According to r²SCAN+rVV10, a surface Al atom (bonded to 4 O, and to O of the adsorbate; 1.6 Å below the adsorbate-free surface's top heavy atom) beside intact adsorbed Hf(OMe)4 on amorphous Al2O3 with 7.2 OH per nm² (coverage 0.90 per nm²) (remark: one small patch, and a learned potential made the glass; the surface is metastable, as it has a lower form; partly dissociated, with a bond stretched by over 18%; a bond of the surface opens) has a d_min(Al–O) of 1.83 Å, a longest Al-O bond distance of 1.89 Å and an Al(surface)-O(adsorbate) bond distance of 1.78 Å.